Within r2SCAN+rVV10, Mg$_3$H$_4$O$_5$ in P-3m1, No. 164 is found to have a calculated largest energy gap near the Fermi level of 4.505 eV and a calculated electronic gap between occupied and empty levels of 4.505 eV.
Within DFT (PBEsol), the (1 0 1) surface of MnSn$_2$ in I4/mcm, No. 140 (10.3 Å thick film) is found to have a mean density of states in a window of roughly ±0.2 eV centred on E$_F$ of 0.611 states/eV per atom, a spin polarisation near the Fermi level of -22.86 % and a largest local magnetic moment (spin contribution) of 2.750 μ_B.
A Se-on-N substitution (SeN) (site 4 of 5) in Ta$_3$Nb$_3$CN$_5$ in P4mm, No. 99 (20% Se-doped) was studied in WC, where its mean density of states in a window of roughly ±0.4 eV centred on E$_F$ equals 0.420 states/eV per atom.
Within r2SCAN+D4, a neutral Al-site vacancy (VAl) in HAlO$_2$ in Cmc2$_1$, No. 36 (32-atom host supercell) is found to have a M$_{tot}$ per cell of 3 μ_B and a largest local magnetic moment (spin contribution) of 0.435 μ_B.
BaCaHfSnO$_6$ in I-4, No. 82 was studied in DFT (PBE) (remark: doubtful: the cell and its end members may not have kept one structure), where its ΔE$_{mix}$ vs. I-42m BaCaHf$_2$O$_6$ and I-42m BaCaSn$_2$O$_6$ equals -11.63 meV/atom.
A neutral In vacancy in InGa2AlO6 in R3 (40-atom cell) was studied in DFT (PBEsol), where its average nearest-neighbor outward relaxation at the defect site equals 0.094 angstrom and its maximum atomic displacement in the host lattice equals 0.341 angstrom.
A neutral Ti vacancy in rutile TiO2 in P42/mnm (24-atom cell, O-rich) was studied in DFT (PBEsol) (remark: doubtful: the run may have ended in a false, metastable or unconverged electronic or spin state), where its formation energy E$_f$ equals 5.80 eV.
Within WC, Janus PtSSe in P3m1 (remark: doubtful) is found to have a mean density of states in a window of roughly ±0.2 eV centred on E$_F$ of 0.160 states/eV per atom.
Within DFT (PBE), the (1 1 0) surface of bcc W (4.5 Å thick film) is found to have a surface energy of 3.11 J/m2. In experiments on W (Im-3m), the mean surface energy is 2.9 J/m² (crystal-vapour).
Within DFT (PBE), IrCo$_2$Ni in Pmmm, No. 47 (remark: not the ground state) is found to have a magnetic moment of 1.02 μ_B/atom.
Within PBE0@PBE, neutral O in an interstitial position ($\mathrm{O_{i}}$) in Ga$_2$AlP$_3$ in I-4m2, No. 119 (30-atom host supercell) is found to have a calculated largest energy gap near the Fermi level of 2.925 eV and a calculated electronic gap between occupied and empty levels of 2.925 eV.
Within r2SCAN meta-GGA, the (001) surface of Ge2Si in C2/c (6.5 Å film, hydrogen-capped) is found to have an ionization energy of 4.83 eV.